{"formula": "intermetallic LiAl2", "sg": "P6_3/mmc", "xc": "r²SCAN", "atomic volume [Å3/atom]": 18}
{"formula": "CuSi2P3", "sg": "Cc", "xc": "HSE06", "atomic volume [Å3/atom]": 18}
{"formula": "Sr3LaTi4N8", "sg": "P4mm", "xc": "r²SCAN", "theoretical density [g/cm^3]": 5.09, "decomposition energy ΔE_d (compound minus competing phases) [meV per atom]": 26, "atomisation energy per atom [eV atom⁻¹]": 5.76, "Fermi-level density of states [per eV per atom]": 0.27}
{"formula": "intermetallic RuBe4Al", "sg": "F-43m", "xc": "r²SCAN with the coupling to phonons", "r2SCAN Sommerfeld coefficient [mJ/(mol K²)]": 6.95}
{"formula": "Pt2VO6 (platinum vanadium oxide)", "sg": "P2/m", "xc": "r²SCAN+U", "computed direct gap E_g^dir [eV]": 0.35}
{"formula": "BiDySbAsSe6", "sg": "P2_1/m", "xc": "r²SCAN+rVV10", "ΔE_f [eV atom⁻¹]": -0.7}
{"formula": "Li2ZnTe2 (lithium zinc telluride)", "sg": "Fdd2", "xc": "r²SCAN+rVV10", "theoretical density [g/cm^3]": 4.48, "decomposition energy ΔE_d (compound minus competing phases) [meV per atom]": 68, "atomisation energy per atom [eV atom⁻¹]": 2.84}
{"formula": "Ti4V2O11", "sg": "P-1", "case": "temperature: 300", "xc": "r²SCAN+U", "r2SCAN+U BTE 4ph share of heat-carrying phonon scattering at T = 300 K [%]": 7.5, "thermal-conductivity-weighted median phonon mean free path Λ_50 at 300 K (Boltzmann transport, r2SCAN with Hubbard U) [nm]": 26.1}
{"formula": "BaMnF6 (barium manganese fluoride)", "sg": "R-3m", "xc": "HSE06", "computed direct gap E_g^dir [eV]": 5.48, "computed electronic band gap E_g with SOC included [eV]": 5.47}
{"formula": "RbV3Mo2O14 (rubidium vanadium molybdenum oxide)", "sg": "Cm", "xc": "HSE06, on the structure from r²SCAN, of the electrons alone, at long wavelengths", "HSE06-calculated refractive-index anisotropy Δn": 0.378, "n_HSE06": 1.945}
{"formula": "KCoO2 (potassium cobalt oxide)", "sg": "Pbca", "case": "temperature: 300", "xc": "r²SCAN+U+rVV10", "remark": "without scattering by spins", "average κ_L at 300 K without isotope scattering (r2SCAN+U, phonon BTE) [W m-1 K-1]": 1.54}
{"formula": "SiTe2O8(111) slab", "sg": "C2", "xc": "r²SCAN", "remark": "may be polar", "surface energy per unit area [J/m²]": 1.4}
{"formula": "TiSiO4", "sg": "I41/amd", "case": "no spin", "xc": "r²SCAN", "theoretical density [g/cm^3]": 4.00, "atomisation energy per atom [eV atom⁻¹]": 6.51}
{"formula": "MoWTe2Se2", "sg": "P-6m2", "case": "carriers: holes", "xc": "PBEsol, with the gap widened to HSE06's", "high-frequency dielectric constant with the band gap corrected to the HSE06 value": 14.6, "static relative permittivity ε_r with the bandgap opened to match HSE06": 15.5}
{"formula": "Pd2K4PoSe2S(10-1) slab", "sg": "Cm", "xc": "r²SCAN+rVV10", "surface energy per unit area [J/m²]": 0.5}
{"formula": "CuGeO3", "sg": "P21/c", "xc": "r²SCAN+U", "remark": "without scattering by spins", "r2SCAN+U phonon thermal conductivity in the a direction at 300 K from Boltzmann transport theory [W m-1 K-1]": 10.53, "lattice contribution to the thermal conductivity along b at 300 K (Peierls–Boltzmann equation, r2SCAN with a Hubbard U correction) [W m-1 K-1]": 10.53, "c-axis lattice thermal conductivity at 300 K from the Boltzmann transport equation with r2SCAN+U [W m-1 K-1]": 13.55, "largest principal value of the r2SCAN+U BTE lattice thermal conductivity tensor at 300 K [W m-1 K-1]": 14.69, "average κ_L at 300 K without isotope scattering (r2SCAN+U, phonon BTE) [W m-1 K-1]": 11.85}